Compound  Space group  System  Method  Remark  Result
RhCu3Ga3  P63/m  (0001) slab, d_slab = 10.3 Å  PBEsol  doubtful  average DOS within approximately ±0.2 eV of the Fermi level 0.379 states/eV per atom
Zr3C2N  -  (10-10)-oriented slab, ~8 Å thick ({211} of the parent cubic lattice)  HSE06  -  average DOS within approximately ±0.2 eV of the Fermi level 0.419 states/eV per atom
Ca5Pt2  C2/c  (001) slab, d_slab = 11.2 Å  vdW-DF3-opt1  -  average DOS within approximately ±0.2 eV of the Fermi level 0.495 states/eV per atom
ScHfIrPd  F-43m  (110) slab, d_slab = 4.6 Å  PBEsol  -  average DOS within approximately ±0.2 eV of the Fermi level 0.777 states/eV per atom
YZrZn2  Fm-3m  -  HSE06  -  average DOS within approximately ±0.2 eV of the Fermi level 0.659 states/eV per atom; average Fermi velocity 3.513 10⁵ m/s
Ta2W3Mo4  P-3m1  (11-20) surface, 8.9 Å film  SG4  -  average DOS within approximately ±0.2 eV of the Fermi level 0.719 states/eV per atom
Fe5Ir4  I4/mmm  -  optPBE-vdW  -  average DOS within approximately ±0.2 eV of the Fermi level 1.366 states/eV per atom; spin polarisation near the Fermi level -5.88 %; maximum local spin moment 2.448 μ_B
Hf6Sb2As  P-62m  (10-10) surface, 12.9 Å film  r2SCAN  doubtful: the cells may differ in a second way, such as a distortion that only some of them made, so their differences needn't come from the stated change  average DOS within approximately ±0.2 eV of the Fermi level 0.595 states/eV per atom
Ag3Cu  P4/mmm  (110) slab, d_slab = 8.0 Å  r2SCAN  doubtful  average DOS within approximately ±0.2 eV of the Fermi level 0.353 states/eV per atom
TaRu  -  (010) film, about 10 Å thick, with Co for the outermost Ru  HSE06  -  average DOS within approximately ±0.2 eV of the Fermi level 0.417 states/eV per atom; spin polarisation near the Fermi level -7.60 %; maximum local spin moment 1.646 μ_B
Hf3N2  R-3c  (10-11) surface, 4.6 Å film  r2SCAN  -  average DOS within approximately ±0.2 eV of the Fermi level 0.415 states/eV per atom
Ta4FeRh  P4/mcc  (101) slab, d_slab = 3.9 Å  r2SCAN  -  average DOS within approximately ±0.2 eV of the Fermi level 0.988 states/eV per atom
Ti3Ir2NiInAl2  Amm2  (010) surface, 12.5 Å film  HSE06  -  average DOS within approximately ±0.2 eV of the Fermi level 0.485 states/eV per atom
Hf3Co2NiSi3  P3m1  (11-20) slab, d_slab = 3.9 Å  HSE06  -  average DOS within approximately ±0.2 eV of the Fermi level 0.424 states/eV per atom
BaLaAu4  I-4m2  (100) slab, d_slab = 6.3 Å  HISS  doubtful  average DOS within approximately ±0.2 eV of the Fermi level 0.452 states/eV per atom
Cr3Pd2  I4/mmm  -  HSE06  -  average DOS within approximately ±0.2 eV of the Fermi level 0.669 states/eV per atom
ordered NbW0.5Mo0.5  P4/mmm  (110) slab, d_slab = 4.5 Å  r2SCAN+rVV10  doubtful  average DOS within approximately ±0.2 eV of the Fermi level 1.448 states/eV per atom
NbV6Mo2  -  (001) film, about 9 Å thick (on the ordered crystal's own axes), with Cr for the outermost V  vdW-DF-cx  -  average DOS within approximately ±0.2 eV of the Fermi level 1.185 states/eV per atom
Sc4InGeC2  P-6m2  (11-20) slab, d_slab = 8.2 Å  r2SCAN  doubtful  average DOS within approximately ±0.2 eV of the Fermi level 0.373 states/eV per atom
BiMnSe3  P21/m  -  PBEsol  -  average DOS within approximately ±0.2 eV of the Fermi level 0.566 states/eV per atom; spin polarisation near the Fermi level -6.48 %; Hill shear modulus 12.69 GPa; modulus of elasticity (Hill average) 34.52 GPa; maximum local spin moment 2.929 μ_B; ν_VRH 0.360
Mn2Co4Ga2C  I4/mmm  (101) slab, d_slab = 12.6 Å  PBEsol  -  average DOS within approximately ±0.2 eV of the Fermi level 0.799 states/eV per atom; spin polarisation near the Fermi level -17.25 %; maximum local spin moment 2.766 μ_B
Cs2Rh2NiS4  -  (110) film, about 8 Å thick (on the ordered crystal's own axes)  BEEF-vdW  -  average DOS within approximately ±0.2 eV of the Fermi level 0.798 states/eV per atom; spin polarisation near the Fermi level 9.12 %; maximum local spin moment 0.515 μ_B
Ir  -  (0001)-oriented slab, approximately 13 Å thick, with Pd on the outermost Ir sites  PBEsol  -  average DOS within approximately ±0.2 eV of the Fermi level 1.332 states/eV per atom
NbPdSi  Pnma  (010) slab, d_slab = 5.6 Å  optB88-vdW  -  average DOS within approximately ±0.2 eV of the Fermi level 0.796 states/eV per atom